Relaxed structures from a DFT study of the reaction CH3* + H* → CH4(g) (recombinative desorption) at neighbouring atoms of two dimers in one row (Ge-CH3 and Ge-H) on otherwise H-covered Ge(001)-2×1

They can include metastable forms and reference structures, such as a clean host or a free molecule. Learned potentials proposed many of the starting structures, and made any amorphous part.

A slab (CGe112H50), relaxed in r2SCAN+rVV10 with the first 64 atoms held:
163
Lattice="16.001 0 0 0 16.001 0 0 0 25" pbc="T T F"
H 2 0.829 6
H 6 0.829 6
H 10.001 0.829 6
H 14.001 0.829 6
H 2 3.171 6
H 6 3.171 6
H 10.001 3.171 6
H 14.001 3.171 6
H 2 4.829 6
H 6 4.829 6
H 10.001 4.829 6
H 14.001 4.829 6
H 2 7.171 6
H 6 7.171 6
H 10.001 7.171 6
H 14.001 7.171 6
H 2 8.83 6
H 6 8.83 6
H 10.001 8.83 6
H 14.001 8.83 6
H 2 11.172 6
H 6 11.172 6
H 10.001 11.172 6
H 14.001 11.172 6
H 2 12.83 6
H 6 12.83 6
H 10.001 12.83 6
H 14.001 12.83 6
H 2 15.172 6
H 6 15.172 6
H 10.001 15.172 6
H 14.001 15.172 6
Ge 2 2 7
Ge 6 2 7
Ge 10.001 2 7
Ge 14.001 2 7
Ge 2 6 7
Ge 6 6 7
Ge 10.001 6 7
Ge 14.001 6 7
Ge 2 10.001 7
Ge 6 10.001 7
Ge 10.001 10.001 7
Ge 14.001 10.001 7
Ge 2 14.001 7
Ge 6 14.001 7
Ge 10.001 14.001 7
Ge 14.001 14.001 7
Ge 0 2 8.414
Ge 4 2 8.414
Ge 8.001 2 8.414
Ge 12.001 2 8.414
Ge 0 6 8.414
Ge 4 6 8.414
Ge 8.001 6 8.414
Ge 12.001 6 8.414
Ge 0 10.001 8.414
Ge 4 10.001 8.414
Ge 8.001 10.001 8.414
Ge 12.001 10.001 8.414
Ge 0 14.001 8.414
Ge 4 14.001 8.414
Ge 8.001 14.001 8.414
Ge 12.001 14.001 8.414
Ge 4.032 0 9.822
Ge 7.969 0 9.822
Ge 12.032 0 9.822
Ge 15.969 0 9.822
Ge 4.031 4 9.822
Ge 7.969 4 9.822
Ge 12.031 4 9.823
Ge 15.969 4 9.823
Ge 4.032 8 9.822
Ge 7.969 8.001 9.822
Ge 12.032 8 9.822
Ge 15.969 8.001 9.823
Ge 4.031 12.001 9.822
Ge 7.969 12.001 9.822
Ge 12.031 12 9.822
Ge 15.969 12.001 9.822
Ge 2 0 11.149
Ge 10 0 11.149
Ge 2 4 11.149
Ge 2 8 11.149
Ge 10.001 8.001 11.149
Ge 2 12.001 11.149
Ge 10 11.999 11.15
Ge 10 4.002 11.15
Ge 6 0 11.32
Ge 14.001 0 11.321
Ge 6 4 11.319
Ge 14 4.001 11.321
Ge 6 8.001 11.32
Ge 14.001 8 11.321
Ge 6 12.001 11.319
Ge 14 12 11.32
Ge 2 2 12.512
Ge 10 2.001 12.512
Ge 2 6 12.512
Ge 10.001 6.002 12.514
Ge 2.001 10.001 12.512
Ge 10.001 9.999 12.514
Ge 2 14.001 12.512
Ge 10 14 12.512
Ge 6 2 12.781
Ge 14 2 12.783
Ge 6.004 5.999 12.781
Ge 14 6.001 12.784
Ge 6.003 10.002 12.781
Ge 14 10 12.784
Ge 6 14 12.781
Ge 14 14 12.782
Ge 0.118 2 14.072
Ge 3.883 2 14.071
Ge 8.118 2.001 14.071
Ge 11.882 2 14.072
Ge 0.118 6 14.071
Ge 3.884 5.999 14.069
Ge 8.119 6.011 14.072
Ge 11.882 6.003 14.074
Ge 0.119 10.001 14.071
Ge 3.885 10.001 14.069
Ge 8.119 9.991 14.072
Ge 11.882 9.997 14.074
Ge 0.118 14.001 14.072
Ge 3.883 14.001 14.071
Ge 8.118 14.001 14.071
Ge 11.882 14 14.072
Ge 0.753 0 15.332
Ge 3.248 0 15.332
Ge 8.752 0 15.332
Ge 11.247 0 15.333
Ge 0.753 4 15.332
Ge 3.248 4 15.331
Ge 8.751 4.004 15.327
Ge 11.246 4.001 15.332
Ge 0.753 8 15.332
Ge 3.249 8 15.328
Ge 11.237 8.001 15.335
Ge 0.753 12.001 15.332
Ge 3.248 12 15.332
Ge 8.751 11.998 15.327
Ge 11.247 11.999 15.332
Ge 8.736 8.001 15.364
H 0.217 -0.001 16.775
H 3.784 0 16.774
H 8.216 0 16.774
H 11.782 0 16.775
H 0.218 4 16.775
H 3.785 4.002 16.774
H 8.218 3.997 16.772
H 11.779 4.001 16.776
H 0.22 8 16.775
H 3.786 8.001 16.772
H 11.782 8.001 16.776
H 0.218 12 16.775
H 3.785 12 16.774
H 8.218 12.003 16.772
H 11.779 12.001 16.776
H 6.935 8.01 17.159
C 8.025 8.001 17.197
H 8.359 7.106 17.722
H 8.374 8.885 17.729

A slab (CGe112H52), relaxed in r2SCAN+rVV10 with the first 64 atoms held:
165
Lattice="16.001 0 0 0 16.001 0 0 0 25" pbc="T T F"
H 2 0.829 6
H 6 0.829 6
H 10.001 0.829 6
H 14.001 0.829 6
H 2 3.171 6
H 6 3.171 6
H 10.001 3.171 6
H 14.001 3.171 6
H 2 4.829 6
H 6 4.829 6
H 10.001 4.829 6
H 14.001 4.829 6
H 2 7.171 6
H 6 7.171 6
H 10.001 7.171 6
H 14.001 7.171 6
H 2 8.83 6
H 6 8.83 6
H 10.001 8.83 6
H 14.001 8.83 6
H 2 11.172 6
H 6 11.172 6
H 10.001 11.172 6
H 14.001 11.172 6
H 2 12.83 6
H 6 12.83 6
H 10.001 12.83 6
H 14.001 12.83 6
H 2 15.172 6
H 6 15.172 6
H 10.001 15.172 6
H 14.001 15.172 6
Ge 2 2 7
Ge 6 2 7
Ge 10.001 2 7
Ge 14.001 2 7
Ge 2 6 7
Ge 6 6 7
Ge 10.001 6 7
Ge 14.001 6 7
Ge 2 10.001 7
Ge 6 10.001 7
Ge 10.001 10.001 7
Ge 14.001 10.001 7
Ge 2 14.001 7
Ge 6 14.001 7
Ge 10.001 14.001 7
Ge 14.001 14.001 7
Ge 0 2 8.414
Ge 4 2 8.414
Ge 8.001 2 8.414
Ge 12.001 2 8.414
Ge 0 6 8.414
Ge 4 6 8.414
Ge 8.001 6 8.414
Ge 12.001 6 8.414
Ge 0 10.001 8.414
Ge 4 10.001 8.414
Ge 8.001 10.001 8.414
Ge 12.001 10.001 8.414
Ge 0 14.001 8.414
Ge 4 14.001 8.414
Ge 8.001 14.001 8.414
Ge 12.001 14.001 8.414
Ge 4.031 0 9.822
Ge 7.969 0 9.821
Ge 12.034 0 9.821
Ge 15.97 0 9.822
Ge 4.031 4 9.822
Ge 7.969 4 9.821
Ge 12.033 4 9.822
Ge 15.97 4 9.822
Ge 4.032 8.001 9.823
Ge 7.97 8.001 9.823
Ge 12.031 8.001 9.824
Ge 15.969 8.001 9.823
Ge 4.032 12 9.822
Ge 7.97 12 9.823
Ge 12.032 12 9.823
Ge 15.969 12.001 9.823
Ge 2 -0.001 11.149
Ge 10.002 0.001 11.144
Ge 2 4 11.148
Ge 10.001 4 11.147
Ge 2 8.001 11.149
Ge 2 12.001 11.149
Ge 10 8.003 11.152
Ge 10.001 11.998 11.151
Ge 6 0.001 11.318
Ge 14.002 0 11.32
Ge 6 4 11.319
Ge 14.001 4 11.32
Ge 6.001 8.001 11.321
Ge 14 8.002 11.322
Ge 6.001 12 11.32
Ge 14 12 11.322
Ge 2 2 12.512
Ge 10.001 2 12.509
Ge 2 6 12.511
Ge 10 5.999 12.509
Ge 2 10.001 12.512
Ge 9.999 10 12.521
Ge 2.001 14 12.512
Ge 10.002 14.003 12.505
Ge 6 2 12.78
Ge 14.001 2 12.781
Ge 6 5.999 12.781
Ge 14.001 6 12.782
Ge 6.003 10 12.784
Ge 13.999 10.001 12.787
Ge 6 14.002 12.778
Ge 14.003 14.001 12.782
Ge 0.118 2 14.071
Ge 3.883 2 14.071
Ge 8.119 2 14.068
Ge 11.882 2 14.069
Ge 0.118 6 14.071
Ge 3.883 6 14.07
Ge 8.119 6 14.068
Ge 11.882 5.999 14.068
Ge 0.119 10.001 14.074
Ge 3.883 10 14.07
Ge 8.117 10.001 14.083
Ge 11.881 10.001 14.082
Ge 0.12 14 14.073
Ge 3.884 14.001 14.071
Ge 8.12 14.005 14.061
Ge 11.882 14.003 14.066
Ge 0.754 0 15.332
Ge 3.249 0 15.331
Ge 8.753 0 15.328
Ge 11.248 0.001 15.329
Ge 0.753 4 15.332
Ge 3.248 4 15.332
Ge 8.752 3.999 15.328
Ge 11.247 4 15.329
Ge 0.754 8 15.332
Ge 3.248 8 15.331
Ge 8.748 7.993 15.339
Ge 11.246 7.994 15.336
Ge 0.757 12.001 15.335
Ge 3.254 12 15.333
Ge 8.748 12.012 15.331
Ge 11.246 12.009 15.333
H 0.219 0 16.775
H 3.785 0.001 16.774
H 11.783 0 16.772
H 0.218 3.999 16.774
H 3.784 4.001 16.774
H 8.214 3.993 16.769
H 11.783 3.999 16.772
H 0.222 7.998 16.776
H 3.782 7.999 16.774
H 8.204 7.972 16.778
H 11.791 7.981 16.775
H 0.224 12 16.778
H 3.798 11.998 16.772
H 8.202 12.039 16.767
H 11.787 12.025 16.773
H 8.216 15.998 16.77
H 10.037 10.01 17.651
C 9.708 9.949 18.687
H 8.654 10.211 18.745
H 9.854 8.933 19.048
H 10.293 10.641 19.29

A slab (CGe112H50), relaxed in r2SCAN+rVV10 with the first 64 atoms held:
163
Lattice="16.001 0 0 0 16.001 0 0 0 25" pbc="T T F"
H 2 0.829 6
H 6 0.829 6
H 10.001 0.829 6
H 14.001 0.829 6
H 2 3.171 6
H 6 3.171 6
H 10.001 3.171 6
H 14.001 3.171 6
H 2 4.829 6
H 6 4.829 6
H 10.001 4.829 6
H 14.001 4.829 6
H 2 7.171 6
H 6 7.171 6
H 10.001 7.171 6
H 14.001 7.171 6
H 2 8.83 6
H 6 8.83 6
H 10.001 8.83 6
H 14.001 8.83 6
H 2 11.172 6
H 6 11.172 6
H 10.001 11.172 6
H 14.001 11.172 6
H 2 12.83 6
H 6 12.83 6
H 10.001 12.83 6
H 14.001 12.83 6
H 2 15.172 6
H 6 15.172 6
H 10.001 15.172 6
H 14.001 15.172 6
Ge 2 2 7
Ge 6 2 7
Ge 10.001 2 7
Ge 14.001 2 7
Ge 2 6 7
Ge 6 6 7
Ge 10.001 6 7
Ge 14.001 6 7
Ge 2 10.001 7
Ge 6 10.001 7
Ge 10.001 10.001 7
Ge 14.001 10.001 7
Ge 2 14.001 7
Ge 6 14.001 7
Ge 10.001 14.001 7
Ge 14.001 14.001 7
Ge 0 2 8.414
Ge 4 2 8.414
Ge 8.001 2 8.414
Ge 12.001 2 8.414
Ge 0 6 8.414
Ge 4 6 8.414
Ge 8.001 6 8.414
Ge 12.001 6 8.414
Ge 0 10.001 8.414
Ge 4 10.001 8.414
Ge 8.001 10.001 8.414
Ge 12.001 10.001 8.414
Ge 0 14.001 8.414
Ge 4 14.001 8.414
Ge 8.001 14.001 8.414
Ge 12.001 14.001 8.414
Ge 4.03 0 9.821
Ge 7.968 0 9.821
Ge 12.034 -0.001 9.822
Ge 15.971 0.001 9.821
Ge 4.03 4 9.821
Ge 7.968 4.001 9.821
Ge 12.034 4.001 9.822
Ge 15.971 4 9.821
Ge 4.032 8.001 9.822
Ge 7.969 8.002 9.825
Ge 12.033 8.003 9.826
Ge 15.971 8 9.821
Ge 4.031 12.001 9.822
Ge 7.969 11.999 9.825
Ge 12.032 11.998 9.827
Ge 15.97 12.001 9.821
Ge 2 0 11.148
Ge 10 0.002 11.145
Ge 2 4 11.148
Ge 9.999 3.998 11.145
Ge 2.001 8 11.149
Ge 2.001 12.001 11.148
Ge 9.998 8.004 11.159
Ge 9.997 11.998 11.16
Ge 5.999 0.003 11.316
Ge 14.005 0.002 11.318
Ge 5.999 3.997 11.316
Ge 14.004 3.998 11.318
Ge 6 8 11.321
Ge 14.005 7.999 11.321
Ge 6 12.002 11.32
Ge 14.005 12.002 11.322
Ge 2.001 2 12.511
Ge 10.002 2 12.508
Ge 2 6 12.511
Ge 10.009 6.002 12.512
Ge 2.003 10.001 12.51
Ge 10.03 10.001 12.544
Ge 2.001 14.001 12.511
Ge 10.009 13.999 12.513
Ge 6.001 2 12.78
Ge 14.003 2 12.782
Ge 5.997 5.997 12.778
Ge 14.007 5.997 12.779
Ge 5.997 10.001 12.783
Ge 14.014 10 12.782
Ge 5.997 14.004 12.777
Ge 14.007 14.005 12.779
Ge 0.119 2 14.072
Ge 3.883 2 14.07
Ge 8.12 2 14.065
Ge 11.884 2 14.068
Ge 0.12 6 14.072
Ge 3.883 5.998 14.07
Ge 8.111 5.998 14.067
Ge 11.893 5.995 14.069
Ge 0.126 10.001 14.073
Ge 3.882 10.001 14.071
Ge 8.1 10.004 14.094
Ge 11.919 10.001 14.1
Ge 0.12 14.002 14.071
Ge 3.883 14.002 14.07
Ge 8.11 14.004 14.067
Ge 11.894 14.006 14.07
Ge 0.754 0 15.332
Ge 3.249 0.001 15.332
Ge 8.752 0.002 15.324
Ge 11.247 0.001 15.33
Ge 0.754 4 15.333
Ge 3.249 3.999 15.332
Ge 8.752 3.998 15.323
Ge 11.247 3.999 15.329
Ge 0.757 7.999 15.332
Ge 3.252 7.999 15.331
Ge 11.261 7.991 15.331
Ge 0.756 12.002 15.332
Ge 3.251 12.002 15.331
Ge 11.261 12.01 15.332
Ge 8.741 7.994 15.351
Ge 8.742 12.011 15.353
H 0.218 -0.001 16.774
H 3.787 0 16.774
H 8.213 0.005 16.765
H 11.781 0.003 16.773
H 0.219 3.999 16.775
H 3.786 4.001 16.774
H 8.214 3.996 16.764
H 11.781 3.999 16.772
H 0.22 8 16.774
H 3.791 8 16.772
H 11.805 7.973 16.77
H 0.221 12.001 16.774
H 3.789 12.003 16.773
H 11.805 12.03 16.772
H 9.906 10.009 17.592
C 9.556 9.936 18.621
H 8.499 10.193 18.66
H 9.699 8.918 18.977
H 10.124 10.626 19.241
